With HSE06, we obtain for O interstitial near the amorphous HfO2/amorphous InGaZn4O7 interface (in a-InGaZn4O7, 0.1 Å from interface 2, bonded to 2 O when q = +2 and to 1 Ga + 1 Hf + 1 Zn when q = -2) (remark: one site in one model; the glass itself may hold the carrier; this method missed its lab check; includes rebonding) a mass-weighted displacement ΔQ between the charge states (+2/+1) of 10.3 amu^½ Å.
Calculations on F replacing O adjacent to Y replacing Hf in HfO2 (Pca2_1, No. 29) (lowest-energy configuration for each charge state) with DD-r2SCAN (remark: the supercell may bias an open shell's anisotropy; not checked against measurements) yield a slope of the formation energy with tensile biaxial strain in the (001) plane (charge +1, Fermi level at the valence band top) of -124 meV/% and a slope of the formation energy with tensile strain under uniaxial stress along [100] (charge +1, Fermi level at the valence band top) of -35 meV/%.
Calculations on an ordered monolayer of the thiol C12H10S (R-SH → RS* + ½ H2, R = biphenyl-4-yl) on bare Ir(111) (5.24 molecules per nm², 2 per cell) with BEEF-vdW on rev-vdW-DF2 geometries (remark: not checked against measurements) yield a work function of the uncoated surface of 5.71 eV.
Calculations on N replacing O adjacent to Sc replacing Mg in MgO (lowest-energy configuration for each charge state) with HSE06 (remark: the supercell may bias an open shell's anisotropy; not checked against measurements) yield a transition level above the valence band top at a hydrostatic volume change of -1.5% (+1/0) of 1.499 eV, a transition level above the valence band top at a hydrostatic volume change of +1.5% (+1/0) of 1.517 eV, a transition level above the valence band top at -2% biaxial strain in the (001) plane in the most favourable orientation (+1/0) of 1.446 eV, a transition level above the valence band top at +2% biaxial strain in the (001) plane in the most favourable orientation (+1/0) of 1.502 eV, a transition level above the valence band top at -1% strain under uniaxial stress along [110] in the most favourable orientation (+1/0) of 1.508 eV and a transition level above the valence band top at +1% strain under uniaxial stress along [110] in the most favourable orientation (+1/0) of 1.494 eV.
With HSE06, we obtain for N on a lattice site adjacent to S on a lattice site in Si (charge 0, spin 1/2, about C3v symmetry, nucleus: Si with 1 S at 2.31 Å and 3 Si at 2.33 to 2.35 Å, with the most spin, mean of 3 alike) (remark: the cell is far too small for this state; sensitive to the k-mesh) a net spin on the atom (in its Voronoi cell) of 0.063 electrons, a net s spin on the atom (in its PAW sphere) of 0.002 electrons, a net p spin on the atom (in its PAW sphere) of 0.018 electrons and a net d spin on the atom (in its PAW sphere) of 0.001 electrons.
With HSE06 ΔSCF on r2SCAN+rVV10 geometries, we obtain for a surface Ge atom (bonded to 3 Ge, and to C of the adsorbate; 0.5 Å below the adsorbate-free surface's top heavy atom; one of 2 alike) beside intact adsorbed C2H4 on Ge(100)-p(2×2) (clean, buckled dimers) (surface concentration Γ = 0.78 nm⁻²) (remark: a 3p hole stands in for the 3d one) a core-level Ge 3d5/2 binding energy (from the vacuum level of the adsorbate-free surface, calibrated to one measured line) of 33.50 eV and a core-level Ge 3d5/2 binding-energy shift (relative to the substrate's own line) of -0.32 eV.
With HISS, we obtain for a vacant O site near the amorphous Al2O3/monolayer MoS2 interface (within a-Al2O3, 2.6 Å beyond interface 2, first shell of 3 Al) (remark: one site in one model; a nearby site is lower; a lower state of another sort isn't counted; not converged with the cell's size; a lower structure may be missing; the same calculation in HSE06 missed its lab check) an effective correlation energy U (charge +1) of 0.38 eV.
With HSE06 ΔSCF on r2SCAN geometries, we obtain for In replacing Sn adjacent to an O monovacancy in α-SnO (P4/nmm, No. 129) (charge +1, atom: Sn with 3 O at 2.14 to 2.17 Å, 2.3 Å from the defect) (remark: such values missed their lab check, which had only other elements) a core-level Sn 3d binding-energy shift (relative to the perfect crystal) of 0.20 eV.
With DD-PBE0 on HSE06 geometries, we obtain for Au replacing Al in AlN (charge 0, spin 1, about C1 symmetry, nucleus: Al with 4 N at 1.88 to 1.90 Å, 3.12 Å from the atom with the most spin) (remark: the isotropic part lacks core polarization) an isotropic ²⁷Al hyperfine coupling a of -6.91 MHz and an axial ²⁷Al hyperfine coupling b (A∥ = a + 2b) of 0.28 MHz.
Calculations on an N atom (bonded to 2 C and Ta, and to Zn of the surface) of intact adsorbed Ta(NMe2)5 on bare amorphous InGaZnO4 (coverage 0.86 per nm²) with r2SCAN ΔSCF on r2SCAN+rVV10 geometries (remark: not checked against measurements; one small patch, and a learned potential made the glass; partly dissociated, with a bond stretched by over 18%; at best metastable, as a reacted form is lower; a bond of the surface opens) yield a core-level N 1s binding-energy shift (relative to N bonded to 2 C and Ta in gaseous Ta(NMe2)5, a mean over 5 such atoms) of 0.80 eV, an initial-state part of the N 1s shift (relative to N bonded to 2 C and Ta in gaseous Ta(NMe2)5, a mean over 5 such atoms) of 1.79 eV and a final-state (screening) part of the N 1s shift (relative to N bonded to 2 C and Ta in gaseous Ta(NMe2)5, a mean over 5 such atoms) of -0.99 eV.
With HSE06-D3(BJ)//r2SCAN+rVV10, we obtain for a neutral Pb atom on Si's site in clean silicon(001)-2×1 with its top two layers of germanium (2.36 nm² supercell) (remark: r2SCAN+rVV10 missed its lab check; includes a rearrangement of the surface) a segregation energy from the ninth atomic layer to the third atomic layer (under a dimer row) (negative if favourable) of -0.31 eV.
With TASK on r2SCAN geometries, we obtain for 4H-SiC (P63mc) doped with 7.6×10²⁰ cm⁻³ Tl (1.56% of the C sublattice) (periodically repeated neutral dopants, h site coordinated by 4 Si, r2SCAN lattice constants of the pristine host, site symmetry 3m, no SOC) (remark: not checked against measurements; another form is close in energy, and other methods may prefer it) a band velocity relative to the undoped band's (corrected for the array's band folding, valence band, at the level that one hole per dopant would reach) of 0.93, a spectral weight kept by the unfolded band (valence band, at the level that one hole per dopant would reach) of 83 %, a share of the band on Tl (valence band, at the level that one hole per dopant would reach) of 0.4 % and a share of the band on the replaced atom before doping (valence band, at the level that one hole per dopant would reach) of 1.2 %.
With DD-PBE0 on r2SCAN geometries, we obtain for an extra Ir atom in amorphous LaAlO3 (charge +1, mean over cells) (remark: not checked against measurements; a learned potential made the glass; an electronic state is unsure; a saddle is unconfirmed) a barrier to migrate 10 Å from its lowest site of 3.30 eV.
Calculations on the reaction SiI2OC(CH3)(CHC(CH3)(O))* → SiIOC(CH3)(CHC(CH3)(O))* + I* on Sc/Si-terminated ScSi(010) (axes c < a < b) with RPBE//rev-vdW-DF2 (remark: further bonds break past the saddle) yield an activation barrier from the adsorbed reactant of 0.13 eV.
Calculations on the CO⁺ + Ni(CO)2(OH2) + 2e⁻ fragmentation channel of gas-phase Ni(CO)3(OH2) under electron impact with CCSD(T)//ωB97X-D3(BJ) (remark: not checked against measurements; some of this molecule's thresholds have a large triples correction) yield a thermochemical threshold energy at 0 K of 15.13 eV.
Calculations on gaseous RhH(CO)2 (name: dicarbonylhydridorhodium) with G0W0@ωB97X-D3(BJ)//ωB97X-D3(BJ) (remark: not checked against measurements) yield a binding energy of occupied level 7 (counted from the highest, with levels of like energy grouped) of 16.2 eV, a binding energy of occupied level 8 (counted from the highest, with levels of like energy grouped) of 16.7 eV, a binding energy of occupied level 9 (counted from the highest, with levels of like energy grouped) of 19.1 eV, a binding energy of occupied level 10 (counted from the highest, with levels of like energy grouped) of 19.4 eV and a binding energy of occupied level 11 (counted from the highest, with levels of like energy grouped) of 35.2 eV.
With LC-ωPBE-D3(BJ)/SMD//B3LYP-D4, we obtain for Ge-Si bond breaking by OH⁻(aq) in SiGe modeled as a GeH2F-SiH3 cluster (associative attack at 1 molar etchant, with 3 more water molecules included explicitly) (remark: this method missed its lab check; no saddle was found, so a constrained structure stands in for it) a Gibbs energy of the second transition state relative to the separated reactants (Ge-Si breaks, 25 °C) of 101.7 kJ/mol and a Gibbs energy of the third transition state relative to the separated reactants (Ge-O forms, 25 °C) of 95.0 kJ/mol.
With HSE06 on r2SCAN geometries, we obtain for an O atom (bonded to 2 In and 2 Zn; 3.38 Å from the defect) at an O vacancy with one H 2.5 Å away (charge -1; as H on metal; the missing O was bonded to 1 In and 3 Zn; the metals nearest to the vacant site are In at 1.6 Å, Zn at 1.8 Å, Zn at 1.8 Å, Zn at 2.1 Å and In at 3.4 Å) in amorphous InZnO_x (In/Zn = 1/2) (remark: such values missed their lab check; a learned potential made the glass; it may ionize in a larger cell; metals trap two of the electrons, and in HSE06 such forms are almost never as stable as charge +1) a quadrupole coupling C_Q of ¹⁷O of -3.70 MHz.
With ωB97X-D3(BJ), we obtain for an intermediate of the gas-phase ligand exchange TiHCpCl2 + BH3 → TiH2CpCl + BH2Cl (singlet, with both the reactant and the product bonds) an entropy at 298 K and 1 bar relative to the separated reactants of -160.2 J/(mol K), a Ti-B distance (additional bond between the two reactants) of 2.24 Å, a Ti-B Mayer bond order (additional bond between the two reactants) of 0.41, a Ti-H distance (additional bond between the two reactants) of 2.05 Å, a Ti-H Mayer bond order (additional bond between the two reactants) of 0.21 and a total Hirshfeld charge on the first reactant's atoms of 0.13 e.
With transition-state theory on rev-vdW-DF2//r2SCAN+rVV10, we obtain for the etch step (*O)3SiCl + HF(g) → (*O)2SiClF + *OH (HF breaking the Si-O back bond) on α-cristobalite SiO2(101) with a surface chlorine density of 4.9 nm⁻² (cell area 1.63 nm²) (remark: r2SCAN+rVV10 missed its lab check on barriers) a log10 of the rate of crossing the barrier in s⁻¹ (from the gas at 1 Torr, per free site, 25 °C) of -13.5, a log10 of the rate of crossing the barrier in s⁻¹ (from the gas at 1 Torr, per free site, 250 °C) of -6.7, a log10 of the rate of crossing the barrier in s⁻¹ (from the gas at 1 Torr, per free site, 600 °C) of -3.0, a log10 of the rate constant of crossing the barrier in s⁻¹ (from the adsorbed state, 25 °C) of -7.0 and a log10 of the rate constant of crossing the barrier in s⁻¹ (from the adsorbed state, 250 °C) of 1.0.
Calculations on tetragonal (P42/nmc) Hf0.75Zr0.25O2 with Ba on 6.25% of the cation sites and compensating vacancies on 3.12% of the O sites (stress-free, one quasi-random Hf23Zr7Ba2O62 cell) with r2SCAN (remark: the same calculation in r2SCAN+rVV10 missed its lab check; the tetragonal cell is distorted, and is tetragonal only on average; linear only in small fields) yield a mean static permittivity (at fixed strain) of 29.2, a lowest principal static permittivity (at fixed strain) of 23.2, a middle principal static permittivity (at fixed strain) of 29.7 and a highest principal static permittivity (at fixed strain) of 34.6.
With r2SCAN+rVV10 on rev-vdW-DF2 geometries, we obtain for an ordered monolayer of the phosphonic acid C12H11O3P (R-PO(OH)2 → RPO3H* + H*, R = biphenyl-4-yl, H* on a surface anion) on pristine GaN(10-10) (packing density 2.43 molecules/nm², 2 per supercell) (remark: this kind of calculation missed its lab check; such changes were mostly too negative; protons moved, so the layer isn't quite the equation's product) a change in work function on coating (the step in the vacuum level, with no band bending) of 1.23 eV.
With ωB97M-V/SMD//B3LYP-D4, we obtain for Hf–N bond breaking by OH⁻(aq) in the HfF3-NH2 cluster model of an oxidized Hf nitride surface (3 additional explicit water molecules, 1 M etchant, hydrolysis) (remark: this method missed its lab check; the metal has fewer neighbors than in many solids, so may react far more easily than its film; the metal may hold too few waters; ωB97M-V's barriers on metals are below measured ones) a gas-phase electronic part of the Gibbs energy barrier at 25 °C of 54.8 kJ/mol, a continuum solvation part of the Gibbs energy barrier at 25 °C of -14.3 kJ/mol, a zero-point part of the Gibbs energy barrier at 25 °C of 3.0 kJ/mol, a thermal enthalpy part of the Gibbs energy barrier at 25 °C of -3.7 kJ/mol and an entropic (-TΔS) part of the Gibbs energy barrier at 25 °C of 9.6 kJ/mol.
Calculations on m-HfO2 (P21/c) with 3.12% S on the anion sublattice (variable-cell relaxation to zero stress, Hf32O62S2 supercell) with r2SCAN+rVV10 (remark: not checked against measurements) yield a mean optical permittivity of 4.81.